Simulation summary

ZnFeLa2O6 (space group R-3, No. 148) / r²SCAN+rVV10 / largest spin moment on one atom 3.440 μB
Al5InBa5 (space group P-6m2, No. 187), neutral V_Ba defect (5-fold site), 33-site supercell / GGA-PBEsol / density of states within about 0.4 eV of the Fermi level 0.698 states/eV per atom
(1 0 0)-oriented ZnIr3 surface (space group I4/mmm, No. 139), 9.6 Å thick / vdW-DF3-opt2 / work function 5.55 eV
V3AlC2 (space group P63/mmc) / MS-B86bl / density of states within about 0.4 eV of the Fermi level 0.479 states/eV per atom
(1 0 0)-oriented AgPd2Ti2 surface (space group P4/mbm, No. 127), 7.4 Å thick / r²SCAN / surface energy 1.99 J/m2
Ru6TaHf5 (space group Immm, No. 71) / HSE / density of states within about 0.4 eV of the Fermi level 0.297 states/eV per atom
ordered Mg0.25Zn0.75S (space group P-43m, No. 215), Bi_S defect, 1/16 substitution / PBE0-1/3 / calculated gap between filled and empty levels 2.340 eV / net spin moment of the cell 1 μB / largest spin moment on one atom 0.366 μB
SrWO4 (space group C2/c), Rh substituting for W, 1 in 4 / HSE / substitution energy 9.29 eV
Al2Ni3 (space group Fdd2, No. 43) / EAM (force field) / shear modulus (Hill average) 54.19 GPa / Young's modulus (Hill average) 147.0 GPa / Poisson's ratio (Hill average) 0.356 / longitudinal speed of sound in a polycrystal 6.024 km/s / transverse speed of sound in a polycrystal 2.847 km/s / elastic Debye temperature 423.5 K
MoTiV2O8 (space group Cmm2, No. 35) / r²SCAN / lattice constant a 6.495 Å / lattice constant b 6.557 Å / lattice constant c 5.839 Å / density 4.991 g/cm³ / mean distance to the nearest neighbour 1.918 Å / shortest distance between two atoms 1.874 Å
BaCaAsF, (101) film, about 8 Å thick (on the ordered crystal's own axes), with Pb for the outermost Ca / EV93 / ionization potential 3.35 eV
(0 0 1)-oriented Sc4CSn2 surface (space group I4/mmm, No. 139), 22.2 Å thick / HSE (remark: doubtful: it includes the strain energy of another functional's geometry) / surface energy 0.66 J/m2